ωB97M-V/SMD//B3LYP-D4 with no outer waters predicts that [Ca(C5H7O2)(H2O)5]⁺ in aqueous solution (pentagonal bipyramidal, singlet, ligand bound by 2 carbonyl O; ligand, in any protonation state: acetylacetonate) has an IAO-derived charge on the calcium atom of 1.76 e, an intrinsic atomic orbital charge on the acetylacetonate ligand of -0.90 e, an average IAO charge per water ligand of 0.03 e and a charge of the most positive hydrogen atom in the intrinsic atomic orbital basis of 0.428 e.